{"compound": "amorphous InGaZnO4 cooled from the melt at 3 K/ps", "system": "O atom (bonded to 2 In and 1 Ga; 2.60 Å from the defect) at an O vacancy (charge +2; the missing O was bonded to 1 In and 2 Ga; nearest metals Ga at 2.2 Å, In at 2.5 Å, Ga at 2.7 Å, Ga at 3.2 Å and In at 3.7 Å)", "method": "r²SCAN", "remark": "not checked against measurements; a learned potential made the glass; includes a lasting rearrangement of the glass; without the cell's charged background, about 0.2 eV higher per unit of positive charge; with the core hole its sign may differ", "initial-state O 1s binding-energy shift (relative to its element's mean in the defect-free film) [eV]": 0.12, "initial-state O 1s binding-energy shift (relative to the same atom without the defect) [eV]": 0.09}